At the GW (G0W0 from r2SCAN) level, Ga₂CaN₂ in P6₃/mmc (start: r²SCAN) shows a computed energy gap of 2.5 eV.
According to DD-r2SCANH with spin-orbit coupling, NaSbSe₂ in P1̄ has a computed energy gap of 1.4 eV. Experiment gives NaSbSe2 (Fm-3m) a band gap of 1.3 eV (298 K, approximate).
At the DFT-PBE level, MoTiCs₂N₄ in F4̄3m shows a mass per unit volume of 4.69 g cm⁻³, an energy above the convex hull of competing phases of -19 meV per atom and an atomization energy per atom of 5.01 eV atom⁻¹.
According to r2SCAN+U, vanadium difluoride (VF₂) in P2₁2₁2 has a computed energy gap of 2.8 eV.
According to DFT-HSE06, AgLu₁₇Sr₆O₃₂ in P1 has a mass per unit volume of 8.82 g cm⁻³ and an energy above the convex hull of competing phases of 37 meV per atom.
According to DFT-PBE, AuLiO₂ in I4₁22 has a cell volume per atom of 12 Å^3/atom.
At the DFT-HSE06 level, ordered AgI₀.₅Br₀.₅ in P3m1 shows a computed smallest direct gap of 2.25 eV.
At the DFT-r2SCAN level, Pt₇Y₆As₅ in P6̄2m shows a cell volume per atom of 20 Å^3/atom.
At the r2SCAN+U level, Li2FeCl4 in Imma shows a mass per unit volume of 2.51 g cm⁻³ and an energy above the convex hull of competing phases of -7 meV per atom.
According to DFT-PBEsol, TiKF₄ in P4/mmm has a mass per unit volume of 2.76 g cm⁻³ and a density of states at the Fermi level of 0.55 per eV per atom.
At the DFT-r2SCAN level, GaMnAg₂Te₄ in Pmn2₁ shows a net magnetic moment μ of 0.0 μB/atom.
According to r2SCAN+U, Ra2FeTaO6 in P4/mmm has a cell volume per atom of 15 Å^3/atom.